Compound; Space group; Method; Formation energy [eV per atom]
Cs2PdBr2F4; I4/mmm; r2SCAN+rVV10; -1.96
(C12H10O4N2)Cl2; C2; r2SCAN+rVV10; -0.39
Ba2Co5Ge4 (barium cobalt germanide); C2/m; r2SCAN; -0.27
intermetallic ZrNb2Co; P21/m; r2SCAN; -0.01
HfZr2Fe2Pd2As4; Pm; r2SCAN; -0.76
C8H16LiNO; P-1; r2SCAN+rVV10; -0.17
Pd3Pt2Sb; Cmmm; r2SCAN; -0.26
BaCoPdSb2 (barium cobalt palladium antimonide); P4/nmm; r2SCAN; -0.60
intermetallic FeCuZn6; P4/mmm; r2SCAN; -0.03
9R Na; R-3m; r2SCAN; 0.00
TiNbF6 (titanium niobium fluoride); I4/mmm; r2SCAN+U; -3.34
K3CaCr2Cl9 (potassium calcium chromium chloride); P-3m1; r2SCAN+U+rVV10; -1.96
intermetallic La2Pd3Cu; Pmm2; r2SCAN; -0.69
Y6Mg23Te (yttrium magnesium telluride); Fm-3m; r2SCAN; -0.19
YCrAs3 (yttrium chromium arsenide); Pmc21; r2SCAN; -0.77
Rb3ScPu2Te6 (rubidium scandium plutonium telluride); C2/m; r2SCAN+rVV10; -1.45
LaCo3Si7; R-3c; r2SCAN; -0.37
Tl2SnS2; P21/c; r2SCAN+rVV10; -0.44
RbTlHg2Br6 (rubidium thallium mercury bromide); C2/c; r2SCAN+rVV10; -0.88
TaCu2Zn; P4/mmm; r2SCAN; 0.00
Cs2Ra2O3; P21/c; r2SCAN+rVV10; -1.95
Na2TcF7 (sodium technetium fluoride); C2/c; r2SCAN; -2.63
intermetallic CrFeCo14; P4/mmm; r2SCAN; 0.06
VFe14Zn; Cmmm; r2SCAN; -0.03